First-principles data

crystal, space group, case, method, mean outward shift of the defect site's first shell of neighbours [Å], largest shift of a host atom [Å]
Cd2 S1 Se1, No. 24, "neutral selenium vacancy (VSe) (site 1 of 2), 32 atoms per supercell", r2SCAN meta-GGA, -0.128, 0.786
Cr1 Ti1 V2, No. 123, "neutral chromium-on-titanium antisite defect (Cr_Ti), 32 atoms per supercell", r2SCAN meta-GGA, -0.057, 0.109
Ca1 Cu1 In4, No. 11, "neutral copper vacancy (VCu), 24 atoms per supercell", DFT (PBEsol), -0.097, 0.253
Al3 Ga2 N2 P3, No. 1, "neutral gallium-on-aluminum antisite defect (GaAl) (site 2 of 3), 30 atoms per supercell", r2SCAN meta-GGA, 0.029, 0.029
Al10 Cu1 Mo4 Ni1, No. 47, "neutral molybdenum vacancy (VMo) (site 2 of 3), 32 atoms per supercell", r2SCAN meta-GGA, -0.061, 0.157
Hf1 Rh1 Si1, No. 62, "neutral hafnium vacancy (VHf), 24 atoms per supercell", r2SCAN meta-GGA, -0.030, 0.180
In1 N8 Sc6 Y1, No. 12, "neutral nitrogen vacancy (VN) (next to 5 Sc and 1 Y), 32 atoms per supercell", r2SCAN meta-GGA, 0.093, 0.115
Ge3 Hf1 N8 Si2, No. 160, "neutral nitrogen vacancy (VN) (next to 2 Ge, 1 Hf and 1 Si), 28 atoms per supercell", r2SCAN meta-GGA, -0.065, 0.301
Zr4Ti3N7, P-1, "neutral Ti vacancy (site 2 of 2), 28-atom cell", r2SCAN meta-GGA, 0.121, 0.158
Cu5 Ni1 Pt2, No. 55, "neutral platinum-on-nickel antisite defect (PtNi), 32 atoms per supercell", r2SCAN meta-GGA, 0.047, 0.099
Ca1 Cu1 Ni1 Si2, No. 119, "neutral copper vacancy (VCu), 25 atoms per supercell", r2SCAN meta-GGA, -0.157, 0.184
Ag4 Al1 Zn2, No. 65, "neutral aluminum vacancy (VAl), 28 atoms per supercell", DFT (PBEsol), -0.055, 0.643